Within HSE, a defect pair of a substitutional In dopant and the vacancy in Si (net spin 2 μB at charge -1 and 1 μB at charge -2) (remark: it has rearranged away from the named sites; the spin is unsure) is found to have a trap level E_t − E_v (-/2-) of 1.12 eV and a trap depth E_c − E_t (-/2-) of 0.01 eV. Within r2SCAN-D4/SMD//B3LYP-D4 with 12 explicit outer waters, the formation of [Al(C3H2O4)(H2O)4]⁺ from [Al(H2O)6]³⁺ and C3H2O4²⁻ in aqueous solution with release of 2 H2O (ligand, in any protonation state: malonate) (remark: the same calculation in ωB97M-V/SMD missed its lab check; the method's mean absolute error on like measurements is 1.9 log units) is found to have a log₁₀ K_bind (25 °C) of 11.3. Within rev-vdW-DF2//r2SCAN+rVV10, the reaction N-H* + HfI4 → N-HfI3* + HI at a full inhibitor layer of butanal (bound by butanal → C4H8O*; 0.9 per nm²) on amorphous Si3N4 film surface with NH2 and NH site densities of 4.3 and 4.3 nm⁻², respectively (1.16 nm² cell) (remark: not checked against measurements; its edge-sharing tetrahedra may be unusually reactive; one patch of a glass that a learned potential made; the slab has a lower form) is found to have an apparent barrier (transition state vs. separated reactants) of -1.03 eV, a reaction barrier from the adsorbed state of 0.46 eV and an inhibitor-induced shift in transition-state energy (inhibited minus uninhibited surface, each at its best site) of 0.08 eV. The Ti-H pair (Ti on Mo's site and interstitial H) in Mo [Im-3m] (108-site supercell, 3.61 Å apart, sharing 1 host neighbour, H beside 4 Mo) was studied in r²SCAN (remark: not checked against measurements), where its E_bind (> 0 attractive, < 0 repulsive) equals 0.034 eV. A freestanding (110) thin film (t = 1.8 nm) of TiN [#225] (12 atomic layers) was studied in RPBE on rescaled r2SCAN geometries (remark: this method missed its lab check on elements' work functions), where its electron work function equals 2.92 eV. Within optB88-vdW//rev-vdW-DF2, bond scission in Mo(NH2)(OH)* to give Mo(NH2)* and OH* on a β-Mo2N(001) slab terminated by Mo and N atoms (remark: the same calculation in rev-vdW-DF2 missed its lab check; the program warned about an electronic state) is found to have an activation barrier relative to the adsorbed reactant of 1.52 eV. Within ωB97M-V//ωB97X-D3(BJ), the gas-phase dissociative electron attachment e⁻ + WO3 → WO2 + O⁻ (remark: not checked against measurements; spin-contaminated) is found to have a thermochemical onset at 0 K of 4.54 eV. Within PBE0-D3(BJ), the gas-phase reaction [FeI2]2 → 2 FeI2 (remark: a ground state's spin is unsure) is found to have a heat of dissociation at 298 K of 159.2 kJ mol⁻¹ and a ΔS(298 K, 1 bar) for the reaction of 172 J/(mol K). An F atom (bonded to Ta; one of 4 alike) of intact adsorbed TaF5 on am-Al2O3 with a surface OH concentration of 7.2 per nm² (coverage 0.90 per nm²) was studied in r2SCAN ΔSCF on r2SCAN+rVV10 geometries (remark: its lab check passed, but had no case like this; one small patch, and a learned potential made the glass; the surface is metastable, as it has a lower form; a bond of the surface opens), where its F 1s XPS binding energy referred to the vacuum level of the surface before adsorption and calibrated to a single measured peak equals 689.54 eV. N substituting for O in monoclinic HfO2 [#14] (on the O site with 3 Hf neighbours at a mean 2.08 Å, net spin 1 μB at charge +6 and 0 μB at charge +5, in a metastable form at charge +5) was studied in r²SCAN (remark: it has rearranged away from the named sites; an unsure charge correction; one charge would lose its carrier to a band; such values missed their lab check), where its effective vibrational energy ħΩ of the charge +6 state along the +6/+5 configuration coordinate equals 27 meV, its E_rel (q = +5, from the q = +6 geometry) equals 1.77 eV, its dimensionless Huang–Rhys coupling constant S for the defect relaxing in charge state +5 from its charge +6 geometry equals 48, its effective vibrational energy ħΩ of the charge +5 state along the +6/+5 configuration coordinate equals 34 meV and its 0 K emission peak width (FWHM) for capture of a CBM electron by the +6 charge state equals 0.59 eV. The reaction O-[C3H9Si]* + Hf(NO3)4 → O-Hf(NO3)3* + [C3H9Si]NO3 at a full inhibitor layer of (dimethylamino)trimethylsilane (bound by SiMe3(NMe2) + H* → SiC3H9* + C2H7N; 2.8 per nm²), less one molecule per cell, on amorphous SiO2 with 4.1 OH per nm² (1.45 nm² cell, gas at 10 Pa) was studied in transition-state theory on ωB97M-V//r2SCAN+rVV10 (remark: not checked against measurements; one patch of a glass that a learned potential made; the slab has a lower form; with estimated vibrations), where its common logarithm of the forward reaction rate coefficient (per second, from the adsorbed state) at 250 °C equals -5.4. Within r2SCAN+rVV10, charge-compensated Al/Ti co-doped polar orthorhombic Hf0.5Zr0.5O2 (Pca2_1) with Al on 12.5% and Ti on 6.25% of cation sites and vacancies on 3.12% of O sites (stress-free, one quasi-random Hf13Zr13Al4Ti2O62 cell, single domain, axis 1 the long one and 3 along the polarization as counted from fluorite) (remark: not checked against measurements; a more distorted form of the stress-free polar phase is lower) is found to have an elastic constant C44 of 69 GPa, an elastic constant C55 of 41 GPa and an elastic constant C66 of 86 GPa.